Calculated properties

Crystal & Case & Theory & Remark & Passivation reaction energy relative to H₂ molecules, with the Fermi level at Si₀.₅Ge₀.₅ midgap (negative if exothermic) [eV] \\
\hline
P on Si's site with added H near the interface of pseudomorphic Si0.5Ge0.5 on Si(001) & depth in Si = 3.4 Å, relative to interface 1 & r²SCAN & one site in one model; the passivant doesn't stay bonded at the defect; its depth differs with its charge; not checked against measurements & 0.92 \\